Computed values

| formula | symmetry | method | remark | result |
|---|---|---|---|---|
| GaIrS | #31 | r²SCAN | signs depend on the cell's orientation | piezo constant e15 -0.15 C/m²; piezo constant e24 0.24 C/m²; piezo constant e31 0.13 C/m²; piezo constant e32 0.35 C/m²; piezo constant e33 0.38 C/m² |
| HgGa4As4Se | #160 | r²SCAN+rVV10 and r²SCAN | signs depend on the cell's orientation | piezo constant e15 0.19 C/m²; piezo constant e22 0.10 C/m²; piezo constant e31 0.09 C/m²; piezo constant e33 0.01 C/m² |
| K2Cu(CO3)2 | #43 | r²SCAN and HSE06 | signs depend on the cell's orientation | piezo constant e15 -0.11 C/m²; piezo constant e24 -0.13 C/m²; piezo constant e31 0.02 C/m²; piezo constant e32 0.42 C/m²; piezo constant e33 -0.08 C/m² |
| La3MgAlSe7 | P63 | r²SCAN+rVV10 and r²SCAN | signs depend on the cell's orientation | piezo constant e14 -0.04 C/m²; piezo constant e15 0.11 C/m²; piezo constant e31 0.23 C/m²; piezo constant e33 -1.48 C/m² |
| Ag3(NO3)2(N3) | Cmc21 | r²SCAN | signs depend on the cell's orientation | piezo constant e15 0.42 C/m²; piezo constant e24 -0.23 C/m²; piezo constant e31 0.35 C/m²; piezo constant e32 -0.23 C/m²; piezo constant e33 0.12 C/m² |
| LaCuFeO4(O2) | #1 | r²SCAN+U and HSE06 | signs depend on the cell's orientation | piezo constant e21 -0.50 C/m²; piezo constant e22 -0.39 C/m²; piezo constant e23 -0.34 C/m²; piezo constant e24 -0.32 C/m²; piezo constant e25 0.19 C/m²; piezo constant e26 0.18 C/m² |
| BaSrMgAs2 | #36 | r²SCAN+rVV10 and r²SCAN | signs depend on the cell's orientation | piezo constant e15 -0.04 C/m²; piezo constant e24 -0.44 C/m²; piezo constant e31 0.04 C/m²; piezo constant e32 -0.24 C/m²; piezo constant e33 0.21 C/m² |
| Cu2CrS4 | #111 | r²SCAN+rVV10 and r²SCAN | signs depend on the cell's orientation | piezo constant e14 0.07 C/m²; piezo constant e36 0.14 C/m² |